Simulation summary

Crystal & Space group & Functional & Polycrystalline shear modulus in the Voigt-Reuss-Hill approximation [GPa] & Modulus of elasticity (Hill average) [GPa] & Single-crystal elastic constant C11 [GPa] & Single-crystal elastic constant C12 [GPa] & Single-crystal elastic constant C13 [GPa] & Single-crystal elastic constant C33 [GPa] \\
\hline
Sr2AgSbO6 & #87 & DFT (r2SCAN) & 24.51 & 69.05 & 215.0 & 108.1 & 81.30 & 175.1 \\
MgSc5Ir4 & #123 & PET-MAD-S 1.6 (machine-learned potential) & 40.61 & 105.5 & 160.0 & 74.17 & 75.53 & 80.47 \\